At the r²SCAN level, the cobalt gallium germanide Co2GaGe2 (P-3m1) shows a resistivity at 300 K of a square wire 8 nm wide in r2SCAN, with any correction for spin-orbit coupling of 24.7 μΩ cm, a Drude lifetime of the electrons at 300 K in r2SCAN, with any correction for spin-orbit coupling of 24.7 fs, a phonon-limited resistivity at 77 K by Ziman's formula in r2SCAN, with any correction for spin-orbit coupling of 1.70 μΩ cm, a plasma energy in r2SCAN, with any correction for spin-orbit coupling of 3.99 eV, a rise of the phonon-limited resistivity with temperature at 300 K in r2SCAN, with any correction for spin-orbit coupling of 0.370 % per K and a ratio of the highest to the lowest resistivity by direction in r2SCAN, with any correction for spin-orbit coupling of 1.94. According to r²SCAN, the (112) surface plane of La3Ni2B2N3 (I4/mmm) (ISPIN = 1) has a work function of 2.32 eV. At the r²SCAN level, Li3Al (Pm-3m) shows a density of 1.15 g/cm³, an energy above competing phases of 101 meV/atom, a cohesive energy of 2.11 eV/atom and a states at Fermi level of 0.42 per eV per atom. According to r²SCAN, Y4As3Se (Pm-3m) has a magnetic moment of 0.00 μB per atom. According to r²SCAN, the scandium tantalum nitride Sc4TaN5 (C2/m) has a magnetic moment of 0.00 μB per atom. At the r²SCAN+rVV10 level, Au4Sn intermetallic (R-3m) shows a shear modulus of 15 GPa and a Young's modulus of 43 GPa. According to r²SCAN, PaRhSn intermetallic (F-43m) has a density of 10.64 g/cm³ and a cohesive energy of 5.76 eV/atom. At the r²SCAN+rVV10 level, the (111) surface of CdIn3SnP5 (C2221) (remark: may be polar) shows a surface energy of 0.93 J/m².